Calculated properties

formula & space group & theory & result \\
\hline
Pb3Te2Br2 & C2/m & r2SCAN+rVV10 & mass density 6.87 g cm⁻³; energy relative to competing phases 50 meV atom⁻¹; cohesive energy per atom 3.15 eV per atom \\
Cs$_{3}$CaCu$_{4}$(SO$_{4}$)$_{8}$ & P1, #1 & r2SCAN+U & mass density 3.54 g cm⁻³; energy relative to competing phases 71 meV atom⁻¹ \\